crystal, symmetry, system, theory, remark, result
IrW4MoTa6, Imm2, -, SevenNet-l3i5 (machine-learned potential), -, ΔHf -0.2 eV/atom
ZnCu2MgO4, C2, -, hybrid DFT (HSE06), doubtful, net spin moment 0.2 μB/atom
InAl2B2As5, P1, P1 order with 63% unlike pairs, MS-PBEl, doubtful: it includes the strain energy of another functional's geometry, ΔHf -0.1 eV/atom
TiCu2MgTe4, Pmm2, -, DFT (PBEsol), -, energy relative to the ordered I-42m structure 29.52 meV per atom
V2Ag5, I4/mmm, on the lattice of Ti2Ag5, AM05, -, D(E) averaged from about 0.2 eV below to about 0.2 eV above EF 0.910 states/eV per atom
SmLiS2, Fd-3m, -, hybrid DFT (HSE06), doubtful, calculated band-gap energy 2.4 eV
CuNiCo5, I4mm, -, BEEF-vdW, -, D(E) averaged from about 0.2 eV below to about 0.2 eV above EF 1.028 states/eV per atom; spin polarization near the Fermi level -71.95 %; maximum site-projected spin moment 1.655 μB
Ca2IrBiO6, R-3, -, DFT (r2SCAN), -, K0 122 GPa
ReUB3, P63/mmc, "+2.4% uniaxial deformation along [11-20], cell otherwise fixed", DFT (r2SCAN), -, mean nearest-neighbour (NN) spacing 2.021 angstrom; minimum first-shell coordination distance d_min of B 1.735 angstrom; d_max from B to its first coordination shell 1.747 angstrom
InCuPdZr, F-43m, -, PET-OMAD-S (machine-learned potential), -, cell volume per atom 17 Å³/atom
Ni2SSe2, R-3m, -, rev-vdW-DF2, -, cell volume per atom 16 Å³/atom
Sc4NO3, Pm-3m, -, RPA@r2SCAN, -, ΔHf -2.9 eV/atom
Co16RuFe, C2/m, -, DFT (r2SCAN), -, crystal density 9.126 g/cm3; mean nearest-neighbour (NN) spacing 2.453 angstrom; cell length a 8.311 angstrom; b-axis lattice constant 7.523 angstrom; length of lattice vector c 7.073 angstrom; conventional-cell β 115.2 degrees
Ta3TiW2Pt2, I4mm, -, EAM (force field), without LO-TO splitting, highest-frequency Γ mode without LO–TO splitting 232 cm-1
FeC6Sn2N6, P-3, -, optB88-vdW, -, calculated band-gap energy 3.4 eV
BaGe3Te4, Pm, biaxially strained by +0.75% in the (100) plane, TASK, -, electron effective mass m* 0.35 m₀
Sn2Si2SbPAs2, C2, -, DFT (PBEsol), -, D(E) averaged from about 0.2 eV below to about 0.2 eV above EF 0.200 states/eV per atom
Cu2Ir2Ru3, R-3m, -, DFT (r2SCAN), -, crystal density 14.48 g/cm3; mean nearest-neighbour (NN) spacing 2.639 angstrom; cell length a 2.675 angstrom; length of lattice vector c 45.21 angstrom; mean bond length between the Cu site and its 12 nearest neighbours 2.661 angstrom
Zn4IrMn, Immm, -, optB88-vdW, not the ground state, calculated band-gap energy 0.0 eV
Ni2Pt2CoFe3, Pmmm, -, DFT (PBEsol), -, cell length a 3.654 angstrom; b-axis lattice constant 3.672 angstrom; length of lattice vector c 7.170 angstrom; crystal density 12.67 g/cm3; mean nearest-neighbour (NN) spacing 2.551 angstrom
LaAgRb2Cl6, Fm-3m, "(110)-plane biaxial strain: +1.5%, cell clamped out of plane", PET-MAD-S 1.6 (machine-learned potential), -, strain energy 1.840 meV per atom; ⟨σ∥⟩ (tension positive) 0.591 GPa
XeCl4, I4/m, P = 4 GPa, HSE06+D3(BJ), -, cell volume per atom 27 Å³/atom
TiAu2, I4/mmm, +1.5% biaxial strain in the (110) plane, DFT (r2SCAN), -, calculated band-gap energy 0.0 eV
HfSi6CGe6, Cm, -, DFT (r2SCAN), -, mean bond length between the Hf site and its 4 nearest neighbours 2.631 angstrom